Compound & Case & Theory & Remark & Bond length Al-C [Å] & Bond length Al-Cl [Å] & Shortest bond length Al-Cl (to the surface) [Å] & Longest bond length Al-Cl (to the surface) [Å] & Height above the adsorbate-free surface's top heavy atom [Å] \\
\hline
(101)-oriented α-cristobalite SiO$_2$ with 4.9 × 10¹⁴ surface Cl atoms/cm² & Al atom (in CH3AlCl; bonded to C and Cl, and to 2 Cl of the surface) of reacted AlMe2Cl (split into CH3AlCl2 (with Cl from the slab, on Cl) and CH3 (on Si)), adsorption density 0.61 nm⁻² & r2SCAN+rVV10 & other products may be lower & 1.93 & 2.10 & 2.12 & 2.56 & 1.6 \\